compound & symmetry & theory & result \\
\hline
AmCuBr₆ & C2/m, No. 12 & r2SCAN+U+rVV10 & μ_Cu -0.48 Bohr magnetons; μ_Am 5.45 Bohr magnetons \\
AlGa₂Zr₆ & P6̄2m, No. 189 & DFT (r2SCAN) & number of electrons in occupied 4d states per Zr atom 3.0; zirconium 4d band centre (filled states only, Fermi level at zero) -1.23 eV; number of electrons in occupied 4s states per Ga atom 1.2; gallium 4s band centre (filled states only, Fermi level at zero) -6.34 eV; number of electrons in occupied 4p states per Ga atom 2.5; gallium 4p band centre (filled states only, Fermi level at zero) -1.79 eV \\